When ordered Mg0.25Cd0.75Se0.25Te0.75 [Amm2] is calculated with DFT (LDA), the elastic-constant Debye temperature TD is 173.7 K.